DFT results

[GGA-PBEsol] tetragonal Pt9CuSn2 intermetallic (P4/mmm), neutral Cu-on-Pt antisite (site 3 of 4), relative to the pure elements, supercell of 24 atoms: ΔEf = 0.1 eV
[MACE-MPA-0 (machine-learned potential)] tetragonal calcium rhodium nickel silicide CaRhNiSi2 (I-4m2), (100) surface plane, 4.0 Å thin film: surface energy per unit area = 1.3 J/m2
[GGA-PBEsol] sinoite (Si2N2O), Na at the Si position, 1 of 12 replaced: M_tot per cell = 3 Bohr magnetons, largest on-site spin moment = 0.556 Bohr magnetons
[CHGNet 0.3.0 (machine-learned potential)] orthorhombic TiTaMo3 intermetallic (Fmm2), (110) surface plane, 10.4 Å thin film: surface energy per unit area = 2.1 J/m2
[rVV10] rhombohedral vanadium manganese telluride VMn3Te8 (R-3m), two-dimensional structure, 2 ML: net magnetic moment μ = 0.8 μB per atom
[r2SCAN+SOC] orthorhombic BaMgAuGa2 intermetallic (Imm2): DOS near EF (about ±0.2 eV) = 0.443 states/eV per atom
[HSE06] CrMnSb2O8 (Cmmm), (010) surface, 9.9 Å film (remark: not the ground state): net magnetic moment μ = 0.6 μB per atom
[HSE06] orthorhombic NbCuSn intermetallic (Pnma): DOS near EF (about ±0.4 eV) = 0.203 states/eV per atom
[HSEsol] tetragonal Rh4PtGa5 intermetallic (P4/mmm), (101) surface plane, 8.6 Å thin film: work function = 3.9 eV
[GGA-PBEsol] hexagonal cesium carbide CsC8 (P6/mmm), (10-10) surface plane, 12.9 Å thin film: mean NN distance = 1.624 Å, separation of the film's two opposite outermost atomic planes = 13.68 Å, min. internuclear distance = 1.427 Å
[HSE06] orthorhombic Zr2TiGeO8 (Imm2): atomic volume = 11 Å³ per atom
[r²SCAN] AuAg4 intermetallic, slab cut parallel to the (10-11) plane, ≈10-Å-thick layer, film plane {733} in the underlying cubic frame, outermost Ag exchanged for Cu: work function = 4.5 eV
[AFQMC] tetragonal SiGeC2 (P-4m2): cohesive energy Ec = 5.958 eV per atom
[r²SCAN] tetragonal mercury barium copper oxide HgBa2CuO4 (P4/mmm), Ag at the Cu position, 1 of 4 replaced: substitution energy E_sub = 1.3 eV
[r2SCAN+rVV10] 1T-SnSe2 (P-3m1), Li substituting for Sn, 1 in 9: substitution energy E_sub = 1.8 eV
[LDA (VWN)] tetragonal Co4Pt5Zn intermetallic (P4/mmm), Fe at the Pt position (site 1 of 3), 20% Fe doping: DOS near EF (about ±0.4 eV) = 1.031 states/eV per atom, spin polarization around the Fermi energy = -48.32 %, M_tot per cell = 10.89 Bohr magnetons, largest on-site spin moment = 2.636 Bohr magnetons
[GGA-PBEsol] monoclinic lanthanum platinum selenide La6PtSe5 (C2/m), Hf at the La position (site 1 of 2), 1 of 18 replaced: DOS near EF (about ±0.4 eV) = 0.578 states/eV per atom
[r²SCAN] triclinic Y4CTe2 (P-1), B at the C position, 1 of 5 replaced: a = 3.935 Å, lattice constant b = 6.394 Å, c lattice constant = 8.047 Å, average distance from the dopant site to its 6 nearest neighbors = 2.552 Å, volumetric strain based on volume per atom = 0.799 %
[r²SCAN] Cs2AgBiI4Br2 (I4/mmm) (remark: doubtful: the cell and its end members may not have kept one structure): ΔH_mix relative to Cs2AgBiBr6 (Fm-3m) and Cs2AgBiI6 (Fm-3m) = 5.213 meV atom⁻¹
[r2SCAN+SOC] cubic LaPt4Zn intermetallic (F-43m): DOS near EF (about ±0.4 eV) = 0.433 states/eV per atom
[GGA-PBEsol] rhombohedral nickel gallium oxide NiGaO3 (R-3): net magnetic moment μ = 0.2 μB per atom
[LDA] monoclinic tin telluride SnTe5 (P2/m), (100) surface plane, 11.0 Å thin film: work function = 5.3 eV
[WC] cubic RhAg7 intermetallic (Fm-3m), neutral missing Ag atom (next to 12 Ag), 32-site supercell: DOS near EF (about ±0.4 eV) = 0.501 states/eV per atom
[HLE16] rhombohedral mercury zinc telluride Hg3ZnTe4 (R3m), vanadium at the Zn position, 1 of 4 replaced (remark: doubtful: the moment doesn't fit the electron count, so bands are partly filled on this k-mesh): M_tot per cell = 2.868 Bohr magnetons, largest on-site spin moment = 3.100 Bohr magnetons